First-principles data

With DFT (LDA), we obtain for Al2CuNi3(1 0 0) surface (Cmmm, no. 65) (5.2 Å film) (remark: doubtful: it includes the strain energy of another functional's geometry) a surface energy of 2.68 J/m².

Calculations on Ga3CoTi2(10-10) surface (P63/mmc, no. 194) (13.0 Å film) with PET-OMat-S (machine-learned potential) yield a surface energy of 1.30 J/m².

With HSE12, we obtain for Pd3VTi4(1 1 0) surface (P4/mmm, no. 123) (8.1 Å film) (remark: doubtful: it includes the strain energy of another functional's geometry) a surface energy of 1.98 J/m².

With DFT-HSE06, we obtain for the (110) surface of Y5P4S (I4/m) (12.5 Å film) (remark: doubtful: it includes the strain energy of another functional's geometry) a surface energy of 1.33 J/m².

With DFT-HSE06, we obtain for Cu2Tl2GeTe4(1 1 0) surface (Fmm2, no. 42) (8.3 Å film) a surface energy of 0.13 J/m².

With DFT-PBEsol, we obtain for AuNbHf(1 0 0) surface (P4/nmm, no. 129) (3.4 Å film) a surface energy of 2.20 J/m².

Calculations on the (10-10) surface of Sc3RhGa3Si2 (P-62m) (17.0 Å film) with DFT-PBEsol yield a surface energy of 1.50 J/m².

With r2SCAN+SOC, we obtain for Mo4Ta5(1 0 1) surface (I4/mmm, no. 139) (12.1 Å film) (remark: doubtful: it includes the strain energy of another functional's geometry) a surface energy of 3.23 J/m².

With MACE-MPA-0 (machine-learned potential), we obtain for CdPb3Te4(11-20) surface (R-3m, no. 166) (4.5 Å film) a surface energy of 0.10 J/m².

Calculations on ordered Ta0.25Nb0.75Ru(1 1 0) surface (P4/mmm, no. 123) (4.3 Å film) with DFT-HSE06 (remark: doubtful: it includes the strain energy of another functional's geometry) yield a surface energy of 2.52 J/m².

With DFT-HSE06, we obtain for Zn2PdZr3(1 1 0) surface (P4/mmm, no. 123) (9.4 Å film) (remark: doubtful: it includes the strain energy of another functional's geometry) a surface energy of 1.73 J/m².

Calculations on Ni2RhFe(1 0 0) surface (I4/mmm, no. 139) (3.6 Å film) with PET-OMat-S (machine-learned potential) yield a surface energy of 2.26 J/m².

Calculations on CsCl2(0 1 0) surface (C2/m, no. 12) (11.8 Å film) with PET-OMat-S (machine-learned potential) yield a surface energy of 0.20 J/m².

With DFT-HSE06, we obtain for NiYGe2(0 0 1) surface (Cmcm, no. 63) (4.1 Å film) (remark: doubtful: it includes the strain energy of another functional's geometry) a surface energy of 1.26 J/m².

With DFT (LDA), we obtain for the (110) surface of MgScRhZn (F-43m) (9.0 Å film) (remark: doubtful: it includes the strain energy of another functional's geometry) a surface energy of 1.61 J/m².

With DFT (LDA), we obtain for Zr2C(11-20) surface (R-3m, no. 166) (6.6 Å film) (remark: doubtful: it includes the strain energy of another functional's geometry) a surface energy of 2.73 J/m².